First-principles data

At the VASP (PBEsol) level, OsAl (B₂) under conditions of aluminum richness 0.6 shows an exposure percentage of the dominant crystal planes of 75.8 %, a mean work function of 3.17 eV and a mean surface stress τ of -1.53 N/m.
At the r²SCAN level, interstitial hydrogen in PrIr₃B₂ (P6/mmm) (remark: 4f moments left out) shows a binding energy Eb of one inserted H atom of -0.77 eV, a lattice volume expansion due to a single hydrogen interstitial of 5.1 Å^3 and a change in the cell's net magnetic moment due to a single hydrogen interstitial of 0.00 Bohr magnetons.
According to r²SCAN, ThSnF₆ (P2₁) has a theoretical smallest direct gap of 4.94 eV.
According to r2SCAN+U, scaled to measurement, pyrochlore Lu2Ti2O7 (Fd-3m) (ion: Mn4+) has a r2SCAN+U ²E → ⁴A₂ transition energy of Mn⁴⁺ of 1.84 eV.
According to RPBE with the computational hydrogen electrode, Pd/Rh/Pt(111) at +2% strain has an oxygen reduction overpotential of 0.814 V.
According to r²SCAN, LuAcIr (I4/mmm) has a magnetic moment of 0.00 μB/atom.
According to r2SCAN+rVV10, Tl2Zn2O3 (R32) has a mean atomic volume of 18.6 Å³ per atom.
At the r2SCAN+rVV10 level, ScAlO₃ (R3m) shows a magnetic moment of 0.00 μB/atom.